First-principles data

According to ωB97M-V//PBE0-D3(BJ), the gas-phase reaction YCl3(NCMe) → YCl3 + MeCN (NCMe: acetonitrile) (remark: not checked against measurements) has a Gibbs free energy of reaction at 700 K and 1 bar of 32 kJ mol⁻¹.

At the ωB97M-V//PBE0-D3(BJ) level, the gas-phase reaction Fe(triaz)3 → Fe(triaz)2 + triaz (triaz: 1,3-diisopropyltriazenido) (remark: not checked against measurements; the functionals disagree widely; a ground state's spin is unsure) shows a Gibbs free energy of reaction at 700 K and 1 bar of -20 kJ mol⁻¹.

According to ωB97M-V//PBE0-D3(BJ), the gas-phase reaction Mo(PF3)5 → Mo(PF3)4 + PF3 (remark: this method missed its lab check) has a Gibbs free energy of reaction at 700 K and 1 bar of 34 kJ mol⁻¹.